Simulation summary

Ta2AlC (0001) (P6_3/mmc)/SrZrO3 (110) (Pm-3m) junction | r2SCAN+rVV10 (remark: this method failed a lab check: work of separation) | work of separation: 2.24 J/m²